Calculated properties

r²SCAN molecular dynamics run on Mo(110)-(2×1)-O, 0.5 ML O in threefold hollow sites, one impact of a neutral 25 eV Ar atom, along the surface normal, aimed 0.1 Å off the outermost atom (O), line of flight 0.10 Å from O located 1.1 Å above the top and 1.65 Å from Mo at the top, substrate at 0 K, depths positive below the host's highest atom, negative above (remark: one trajectory, not a mean) finished: net potential-energy increase ΔEp after 74.2 fs = 14.86 eV, net potential-energy increase ΔEp after 97.6 fs = 16.36 eV, net potential-energy increase ΔEp after 121.4 fs = 17.44 eV, net potential-energy increase ΔEp after 145 fs = 14.91 eV, net potential-energy increase ΔEp after 169.2 fs = 13.09 eV, net potential-energy increase ΔEp after 209.4 fs = 7.45 eV
r²SCAN run on hexagonal La2O3 (space group P-3m1), Al on La's site next to Zr on La's site, charge -1 finished: q_Bader(O) averaged over 3 atoms 3.7 Å from the defect center = -1.42 e, q_Bader(O) averaged over 2 atoms 4.1 Å from the defect center = -1.41 e, Bader partial charge q on one lanthanum atom lying 4.8 Å from the defect center = 2.02 e, Bader partial charge q on one oxygen atom lying 5.3 Å from the defect center = -1.42 e
HSE06 on r²SCAN geometries run on amorphous mixed oxide of indium, gallium and zinc in the atomic proportions 2:3:1, In atom (with a share of the trapped electrons; neighbours O at 2.12, 2.19, 2.24 and 2.45 Å; nearest metal Zn at 2.67 Å; 4.18 Å from the defect) at interstitial H (charge -1; as a hydroxyl; nearest metals Ga at 2.3 Å, In at 2.8 Å, In at 2.8 Å, In at 2.9 Å and Ga at 2.9 Å) (remark: such values missed their lab check, which had only other elements; a learned potential made the glass; metals trap two of the electrons, and in HSE06 such forms are almost never as stable as charge +1; includes a lasting rearrangement of the glass; the sign means little, as η is near 1) finished: ¹¹⁵In NQCC (C_Q) = -286 MHz, EFG asymmetry parameter η = 1
PBEsol run on antipolar orthorhombic (Pbca) ZrO2 with Se on 1.56% of the anion sites, stress-free, Zr32O63Se cell (remark: not checked against measurements) finished: calculated band gap (counting any defect levels) = 2.64 eV
PBEsol on HSE06 geometries run on β-Ga2O3, K_Ga, charge -1, spin 1/2, on the Ga site with 6 O at a mean 2.00 Å, about C1 symmetry, nucleus: Ga with 6 O at 1.95 to 2.08 Å, 2.08 Å from the atom with the most spin (remark: this charge is never the stable one) finished: ⁶⁹Ga nuclear quadrupole coupling eQV_zz/h = -16.4 MHz, net unpaired spin inside the atomic Voronoi polyhedron = -0.003 electrons
r²SCAN run on amorphous mixed oxide of indium, gallium and zinc in the atomic proportions 1:3:6, O atom (bonded to 1 In, 1 Ga and 1 Zn; 3.43 Å from the defect) at an O vacancy (charge 0; the missing O was bonded to 1 In, 1 Ga and 2 Zn; nearest metals In at 1.6 Å, Ga at 1.9 Å, Zn at 2.1 Å, Zn at 2.1 Å and Zn at 3.5 Å) (remark: not checked against measurements; a learned potential made the glass; with the core hole its sign may differ) finished: initial-state O 1s core-level binding energy shift relative to the O average in the defect-free film = -0.28 eV, O 1s binding energy shift in the initial-state approximation, relative to the same atom without the defect = 0.08 eV
DLPNO-CCSD(T)/CBS//B3LYP-D4 plus ωB97M-V/SMD solvation run on aqueous HF + Si(OH)3(Si(SiH3)3) reaction that gives SiF(OH)3 + SiH(SiH3)3, 1 M undissociated species in pure water, implicit solvent only (remark: checked against only a few measurements; the continuum hydrates HF too weakly) finished: G(products) − G(reactants) at 25 °C = -145.9 kJ mol⁻¹
rev-vdW-DF2 run on monolayer SnSSe on monolayer ZrSe2, S-Sn-Se from the bottom, in AbC AbC stacking, site letters run upward, cations lowercase and anions uppercase, layers constrained to equal in-plane lattice constants (remark: not checked against measurements) finished: absolute VBM position (referenced to the vacuum above) = -5.560 eV, CB edge position vs. top vacuum level = -5.373 eV